Calculated properties

With DFT-r2SCAN, we obtain for ScCoSi [Pnma] a charge-current spin polarization P_j (majority spin positive) of 0.0 %, a minimum directional plasma frequency of 1.12 eV, a free-carrier plasma frequency along the direction where it is highest of 1.84 eV, an electron mean free path–resistivity product λρ_0 of 39.5 10⁻¹⁶ Ω m², a resistivity times electron mean free path along the axis where the product is smallest of 27.8 10⁻¹⁶ Ω m² and a resistivity–mean free path product along the least favorable axis of 65.3 10⁻¹⁶ Ω m².